Compound; Space group; Case; Functional; Remark; Result
As₂Na₂Th; P-3m1; -; PET-OMat-S (machine-learned potential); without LO-TO splitting; highest Γ-point phonon frequency 193 cm^-1
Te₄TiZr; C2/m; at 2 gigapascals; LAK; -; electronic DOS in a window of about ±0.2 eV centered on the Fermi energy 0.308 states/eV per atom
NbRu3Si4; R3; -; GGA-PBEsol; -; "electronic DOS in a window of about ±0.2 eV centered on the Fermi energy 0.532 states/eV per atom; VRH shear modulus G 101.0 GPa; VRH Young's modulus 263.1 GPa; C11 370.5 GPa; C12 146.3 GPa; C13 137.2 GPa"
AgW₄; I4/mmm; -; r²SCAN+SOC; -; formation energy from the elements 0.51 eV/atom
CGaMo₂; R3m; -; GGA-PBEsol; -; mean atomic volume 12.9 Å^3/atom
NbPdZn₂; P4/mmm; -; r²SCAN; -; ρ(300 K) 14.2 uOhm cm
CGeSi₅Sn; Pmm2; [001]–[010] shear strain: +2.25%; r²SCAN; without LO-TO splitting; highest Γ-point phonon frequency 672 cm^-1
AlHf₂Ti; P4/mmm; lattice parameters set to HgHf₂Ti values; GGA-PBEsol; -; "electronic DOS in a window of about ±0.2 eV centered on the Fermi energy 1.124 states/eV per atom; mean carrier speed at the Fermi energy 3.119 10⁵ m/s"